optB88-vdW//rev-vdW-DF2 run on SiH2Cl adsorbed on Ru/Si-terminated CsCl-type RuSi(110) precovered with 12.3 O per nm², 0.97 nm² cell (remark: the same calculation in rev-vdW-DF2 missed its lab check on clean surfaces; the surface itself rearranges; the layer rearranges into a lower form than its reference; the search may have missed a lower arrangement of the layer; may include a further rebuilding of the surface) finished: formation energy (gas-phase references: SiH4, HCl, H2) = -1.02 eV, change in adsorption energy relative to the clean surface (positive = weaker binding) = 1.11 eV
r2SCAN run on amorphous In-Ga-Zn oxide (In:Ga:Zn = 2:1:1), O atom (bonded to 2 In, 1 Ga and 1 Zn; 2.74 Å from the defect) at an O vacancy with one H 2.9 Å away (charge -1; as H on metal; the missing O was bonded to 2 In, 1 Ga and 1 Zn; the metals nearest to the vacant site are Ga at 1.6 Å, In at 1.9 Å, Zn at 2.3 Å, In at 2.3 Å and Zn at 3.0 Å) (remark: not checked against measurements; a learned potential made the glass; it may ionize in a larger cell; metals trap two of the electrons, and in HSE06 such forms are almost never as stable as charge +1; without the cell's charged background, about 0.2 eV higher per unit of positive charge; with the core hole its sign may differ) finished: initial-state O 1s core-level shift (CLS) from the mean O binding energy in the defect-free film = -0.06 eV, O 1s binding energy shift in the initial-state approximation, relative to the same atom without the defect = 0.11 eV
optB88-vdW//rev-vdW-DF2 run on reaction Ru(C6H6)(tmm)* → Ru(cyclo[CCHCHCHCHCH])(tmm)* + H* on Ru(0001) precovered with 7.5 NH per nm², 1.59 nm² cell, tmm: trimethylenemethane (remark: the same calculation in rev-vdW-DF2 missed its lab check on clean surfaces' barriers; the layer has a lower arrangement that the search missed; the barrier may be too high, as the path starts above the reactants' lowest state; any barrier to entering the layer is left out) finished: transition-state energy relative to the gas-phase reactant = -0.19 eV
transition-state theory with Eckart tunneling on CCSD(T)//ωB97X-D3(BJ) run on gas-phase reaction Sn(CH3)3F + HF → Sn(CH3)2F2 + CH4 (remark: the same calculation in ωB97M-V missed its lab check on rates; its basis overbinds saddles with such heavy atoms, so the barrier is probably too low) finished: log10(k∞/cm³ molecule⁻¹ s⁻¹) at 100 °C = -24.6, log10(k∞/cm³ molecule⁻¹ s⁻¹) at 200 °C = -22.2, log10(k∞/cm³ molecule⁻¹ s⁻¹) at 300 °C = -20.6, log10(k∞/cm³ molecule⁻¹ s⁻¹) at 400 °C = -19.4